An O atom (bonded to 4 Zn; 3.25 Å from the defect) at interstitial H (charge -1; as a hydroxyl; nearest metals Zn at 2.3 Å, Zn at 2.4 Å, Ga at 2.6 Å, Zn at 2.9 Å and Ga at 2.9 Å) in gallium zinc oxide (amorphous, 1 Ga per 1 Zn) was studied in DFT (r2SCAN) (remark: not checked against measurements; a learned potential made the glass; metals trap two of the electrons; includes a lasting rearrangement of the glass; without the cell's charged background, about 0.2 eV higher per unit of positive charge; with the core hole its sign may differ), where its O 1s BE shift (initial state only) vs. mean O BE of the defect-free film equals -0.51 eV and its ΔEB(O 1s, initial state) with respect to the same site in the defect-free cell equals -0.26 eV.